Calculated properties

Formula & Symmetry & System & Method & Remark & Result \\
\hline
BN & F-43m & interstitial Zn, neutral & r²SCAN + T-matrix and Boltzmann transport & this method missed its lab check & lattice thermal conductivity κ$_{L}$ (300 K, 1e17 defects/cm³) 807 W/(m K); lattice thermal conductivity κ$_{L}$ (300 K, 1e18 defects/cm³) 758 W/(m K); k$_{L}$ (300 K, defect conc. 1e19 cm⁻³) 550 W/(m K); κ$_{latt}$(300 K) at a defect concentration of 1×10²⁰ cm⁻³ 218 W/(m K) \\
TiN & Fm-3m & dissolved Ca, rich limits set by the pure elements or spontaneous vacancies, ignoring other compounds & r2SCAN & this method missed its lab check & activation energy for Ti-vacancy-mediated diffusion at equilibrium under Ti-rich conditions, referenced to the most stable site 5.89 eV; equilibrium activation energy for diffusion by the Ti vacancy mechanism, relative to its most stable site (N-rich limit) 3.68 eV \\
amorphous indium zinc oxide with an atomic In:Zn ratio of 1:3 & - & O atom (bonded to 3 In and 1 Zn; 3.11 Å from the defect) at an O vacancy (charge +2; the missing O was bonded to 1 In and 3 Zn; nearest metals Zn at 2.1 Å, Zn at 2.1 Å, In at 2.5 Å, Zn at 2.8 Å and In at 3.3 Å) & r2SCAN & not checked against measurements; a learned potential made the glass; without the cell's charged background, about 0.2 eV higher per unit of positive charge; with the core hole its sign may differ & O 1s binding energy shift without final-state effects, relative to the O average in the defect-free film 0.50 eV; initial-state O 1s core-level shift (CLS) from the same atom's binding energy in the pristine structure 0.21 eV \\
additional C atom in a-Ru$_{70}$Ta$_{30}$ & - & average over simulation cells, zero-point energy not included & r2SCAN & not checked against measurements; a learned potential made the glass & lowest-energy-site solution energy per atom vs. diamond -0.20 eV \\
dissociation of adsorbed SiH$_{2}$Cl$_{2}$ into adsorbed SiHCl$_{2}$ and H on the I-covered, Si-terminated NbSi$_{2}$(10$\bar{1}$2) surface (5.2 I nm⁻²) & - & cell cross-section 1.53 nm^2 & harmonic transition-state theory on optB88-vdW//rev-vdW-DF2 & the same calculation in rev-vdW-DF2 missed its lab check on clean surfaces' barriers; the layer rearranges into a higher form than its reference, and a lower one may exist; the barrier may be far too high, as the top wasn't joined to the reactant; no saddle, as the path falls straight to the products & lg(k$_{rev}$/s⁻¹) at 300 °C, site-normalised, unit coverages 5.1 \\
restructured C54 TiSi$_{2}$(001) with 0.6 O nm⁻² adsorbed on the initially bare surface & - & 1.57 nm^2 surface supercell & r²SCAN+rVV10 & a rebuilt layer, which a real surface needn't reach & mean net atomic charge (Bader) before modification, surface Si that gains 1 added O neighbors -0.73 e; ⟨q$_{Bader}$⟩ after modification, surface Si coordinated by 1 added O 0.16 e; mean length of the intact back bonds to Si, Ti before the modification (surface Si bonded to 1 O of the added atoms) 2.583 Å; mean length of the intact back bonds to Si, Ti after the modification (surface Si bonded to 1 O of the added atoms) 2.540 Å \\
Si nitride Si-N bond cleavage by OH⁻ (Si(OH)$_{3}$-NH$_{2}$ cluster, aqueous phase) & - & 2 extra explicit H2O, [etchant] = 1 M, associative pathway & PBE0-D3(BJ)/SMD//B3LYP-D4 & this method missed its lab check; the change with temperature is unreliable; ωB97M-V's Si-N barriers are far below those from measured etch rates & per-bond log10 TST rate (rate in s⁻¹) for 1 M etchant at T = 80 °C 5.1 \\
amorphous HfO2 with 6.7 OH per nm² & - & N atom (in C12H29N3Ta; bonded to 2 C and Ta; one of 2 alike) of the adsorbed product of the step O-H* + Ta(NtBu)(NEt2)3 → O-Ta(NtBu)(NEt2)2* + HNEt2, coverage 0.84 per nm² & r²SCAN+rVV10 & one small patch, and a learned potential made the glass; the product may have lower forms & shortest N–C bond 1.45 Å; length of the longest nitrogen–carbon bond 1.46 Å; d_N-Ta 2.04 Å; vertical distance above the highest heavy atom of the adsorbate-free surface 2.7 Å \\
a 6-atom Pt cluster on bare RuAl(110) & - & lowest form found, unreacted with the surface & PBEsol & the same calculation in r2SCAN+rVV10 missed its lab check; a larger cell may hold a lower, longer shape & island binding energy per atom with respect to well-separated adatoms (> 0 if bound) 0.30 eV; detachment energy of one atom to an isolated adatom 0.49 eV; ΔE per atom relative to bulk metal 0.04 eV; energy cost of dividing into two surface-bound clusters with 4 and 2 atoms 0.88 eV; energy cost of dividing into two surface-bound clusters with 3 and 3 atoms 0.37 eV \\
clean (111) surface of copper & - & C atom (bonded to 3 H and Si) of intact adsorbed SiMe(NMe2)3, surface coverage 1.14 nm⁻² & PBEsol ΔSCF on r²SCAN+rVV10 geometries & not checked against measurements; the hole is probably overscreened in this small cell & core-level C 1s binding-energy shift (relative to C bonded to 3 H and Si in gaseous SiMe(NMe2)3, after adding the adsorbate-free surface's work function) 0.02 eV \\
polar Pca2₁ Hf$_{0.75}$Zr$_{0.25}$O$_{2}$ containing Y on 12.5% of cation sites together with compensating O-site vacancies on 3.12% of O sites & - & 0 GPa, Hf$_{21}$Zr$_{7}$Y$_{4}$O$_{62}$ quasirandom supercell, single configuration & PBEsol & not checked against measurements & VRH bulk modulus 203 GPa; shear modulus G (VRH) 87 GPa \\
O vacancy with 2 of its neighboring O swapped for 2 N, near the a-La$_{2}$O$_{3}$/a-SiO$_{2}$ interface & - & 1.8 Å from interface 1 on the amorphous La$_{2}$O$_{3}$ side & HISS & one site in one model; a metastable level in HSE06; involves a charge at which two N have bonded as N2 or its anion; the defect moves or rebonds away from this site; includes a wider rearrangement of the stack; an unsure charge correction; the same calculation in HSE06 missed its lab check & +4/+3 CTL referenced to the VBM of amorphous La$_{2}$O$_{3}$ 3.25 eV; +3/+2 CTL referenced to the VBM of amorphous La$_{2}$O$_{3}$ 3.24 eV \\
second intermediate in the aqueous cleavage of the Si-Si bond of Si(NH2)3-SiH3 (a cluster model of silicon-rich nitride) by OH⁻ & - & 3 further explicit waters, etchant at 1 mol/L, associative path; at this point: with the bond broken and a new group on the center & B3LYP-D4/C-PCM & - & Si–Si(leaving group) distance 4.360 Å; Si–O bond distance (new bond) 1.650 Å; ∠(new ligand–central atom–leaving group) 41 deg \\
amorphous indium gallium oxide with an atomic In:Ga ratio of 1:1 & - & Ga atom (bonded to 4 O; to 5 O without the defect; 2.96 Å from the defect) at an O vacancy holding two H (charge +2; as one H on metal and a hydroxyl; the missing O was bonded to 2 In and 2 Ga; nearest metals Ga at 2.0 Å, In at 2.3 Å, Ga at 2.3 Å, In at 3.0 Å and In at 3.3 Å) & r2SCAN & not checked against measurements; a learned potential made the glass; without the cell's charged background, about 0.2 eV higher per unit of positive charge; with the core hole its sign may differ & Ga 1s binding energy shift without final-state effects, relative to the Ga average in the defect-free film -0.12 eV; initial-state Ga 1s core-level shift (CLS) from the same atom's binding energy in the pristine structure 0.18 eV \\
GaN (gallium(III) nitride) & - & Ge substituting for Ga complexed with Li substituting for Ga, charge 0, spin 1/2, about Cs symmetry, nucleus: N with 3 Ga at 1.94 Å, with the most spin & r²SCAN on HSE06 geometries & in a test radical the isotropic part was over 25% off the all-electron value & ¹⁴N isotropic hyperfine coupling constant 50.0 MHz; nitrogen-14 anisotropic hyperfine parameter (A∥ − a)/2 33.9 MHz \\
gaseous GeCl(NH2) & - & name: amidochlorogermanium & G0W0@ωB97X-D3(BJ)//ωB97X-D3(BJ) & not checked against measurements & ionization energy of occupied level 8, counted from the highest, degenerate levels grouped 24.2 eV; ionization energy of occupied level 9, counted from the highest, degenerate levels grouped 27.0 eV \\